## Al2SbAs (P-4m2, tetragonal), B(i), ordered phase of the alloy
r2SCAN+rVV10 results
shortest B–Al bond length, q = +1: 2.00 Å
shortest B–As bond length, q = 0: 1.92 Å
shortest B–As bond length, q = -1: 1.97 Å